First-principles data

At the r²SCAN+rVV10 level, Ba₄Pd₂Bi₅ [#10] shows a theoretical electronic band gap Eg with SOC included of 0.00 eV.

According to r²SCAN, Mg₅Au₃ [#193] has a theoretical electronic band gap Eg with SOC included of 0.00 eV.

According to r²SCAN, Hf₃TiBi₂P₂ [#156] has a theoretical electronic band gap Eg with SOC included of 0.00 eV.

At the r²SCAN level, Y3RhIr2 [P4/mmm] shows a theoretical electronic band gap Eg with SOC included of 0.00 eV.

At the HSE level, Mg₂IrSb [#194] shows a theoretical electronic band gap Eg with SOC included of 0.00 eV.

At the r²SCAN level, Nb₄Re [#166] shows a theoretical electronic band gap Eg with SOC included of 0.00 eV.

According to r²SCAN, SrAgAuIn [R3m] has a theoretical electronic band gap Eg with SOC included of 0.00 eV.

According to r²SCAN, Hf3Zn3Al [Imm2] has a theoretical electronic band gap Eg with SOC included of 0.00 eV.

At the HSE level, PbPd₂O₄ [#88] shows a theoretical electronic band gap Eg with SOC included of 0.00 eV.

According to HSE, Na₃LiAg₄Cl₈ [#166] has a theoretical electronic band gap Eg with SOC included of 4.01 eV.

According to r²SCAN, YAu₂ZnAl₂ [#164] has a theoretical electronic band gap Eg with SOC included of 0.00 eV.

At the r²SCAN level, Ba₂Ir₂Ga [#15] shows a theoretical electronic band gap Eg with SOC included of 0.00 eV.

According to r²SCAN, NbNiSn [F-43m] has a theoretical electronic band gap Eg with SOC included of 0.00 eV.

At the HSE level, Hf₃Te₂ [#139] shows a theoretical electronic band gap Eg with SOC included of 0.00 eV.

According to r²SCAN, HfRh₂ [#62] has a theoretical electronic band gap Eg with SOC included of 0.00 eV.

At the r²SCAN level, Sr₂Pt₂Sn₃ [#12] shows a theoretical electronic band gap Eg with SOC included of 0.00 eV.

At the HSE level, MgPt₇Ge₂Bi₂ [#139] shows a theoretical electronic band gap Eg with SOC included of 0.00 eV.

According to r²SCAN, Pa2ZnSi3 [P-6m2] has a theoretical electronic band gap Eg with SOC included of 0.00 eV.

According to r²SCAN, V₃PtB₄ [#47] has a theoretical electronic band gap Eg with SOC included of 0.00 eV.

According to HSE, BiInO₂ [#166] has a theoretical electronic band gap Eg with SOC included of 0.00 eV.

At the r²SCAN level, Hf6CO [P-31c] shows a theoretical electronic band gap Eg with SOC included of 0.00 eV.

According to r²SCAN, ZrPt₁₂Sn₃ [#123] has a theoretical electronic band gap Eg with SOC included of 0.00 eV.

According to r²SCAN, RaHgF₅ [#71] has a theoretical electronic band gap Eg with SOC included of 0.00 eV.

According to HSE, SrCu₄Sb₂ [#136] has a theoretical electronic band gap Eg with SOC included of 0.00 eV.